Computed values

Na3TaS4 (sodium tetrathiotantalate) (space group P-43m) | SOGGA | softest optical mode frequency at q = 0 (negative if unstable) 43.28 cm^-1 | average high-frequency dielectric constant 2.319 | directionally averaged long-wavelength refractive index 1.523 | optical birefringence (extraordinary minus ordinary) 0.000